At the r²SCAN level, trigonal IrLiCs2Br6 [P-3m1] shows a static εr of 7.